Computed values

Ho3Rh3Ga8 (space group Immm) was studied in r²SCAN, where its NN Ga–Ga separation equals 2.52 Å, its nearest-neighbour bond length d(Rh–Ga) equals 2.53 Å, its nearest-neighbour bond length d(Ho–Rh) equals 2.94 Å and its nearest-neighbour bond length d(Ho–Ga) equals 3.01 Å.
Pd3Pt2Sb2 (space group C2/m, no. 12) was studied in r²SCAN, where its real dielectric function ε1(633 nm) equals -3.8 and its imaginary part of the relative permittivity at 633 nm equals 17.